First-principles data

| formula | system | method | remark | result |
|---|---|---|---|---|
| single interstitial Bi atom in a-W36Si14N50 | relaxed from the largest voids, mean over sites | r2SCAN | this method missed its lab check; a learned potential made the glass; an estimate, as the glass settled further at some sites; a lower path may be missing; the glass settled further at some sites; single hops understate the barrier to diffusion | E_sol at the saddle point of the easiest hop, referenced to bulk Bi 3.93 eV |
| single interstitial Bi atom in a-Cu50Ta50 | relaxed from the largest voids, mean over sites | RPBE on r2SCAN geometries | not checked against measurements; a learned potential made the glass; other atoms move most in some hops | E_sol at the saddle point of the easiest hop, referenced to bulk Bi 2.65 eV |
| an extra Nb atom in amorphous W39Si23N38 | relaxed from the largest voids, mean over sites | PBEsol on r2SCAN geometries | the same calculation in r2SCAN missed its lab check; a learned potential made the glass; the glass settled further at some sites; other atoms move most in some hops; an estimate, as the glass settled further at some sites; single hops understate the barrier to diffusion | E_sol at the saddle point of the easiest hop, referenced to bulk Nb 0.66 eV |
| an extra Na atom in amorphous Ru80P20 | relaxed from the largest voids, mean over sites | RPBE on r2SCAN geometries | not checked against measurements; a learned potential made the glass; other atoms move most in some hops | E_sol at the saddle point of the easiest hop, referenced to bulk Na 3.92 eV |
| single interstitial In atom in a-Ru46W28N26 | relaxed from the largest voids, mean over sites | r2SCAN | this method missed its lab check; a learned potential made the glass; other atoms move most in some hops; an estimate, as the glass settled further at some sites; single hops understate the barrier to diffusion | E_sol at the saddle point of the easiest hop, referenced to bulk In 2.97 eV |
| single interstitial Al atom in a-Ta36Si14N50 | relaxed from the largest voids, mean over sites | PBEsol on r2SCAN geometries | the same calculation in r2SCAN missed its lab check; a learned potential made the glass; the glass settled further at some sites; an estimate, as the glass settled further at some sites; single hops understate the barrier to diffusion | E_sol at the saddle point of the easiest hop, referenced to bulk Al 0.78 eV |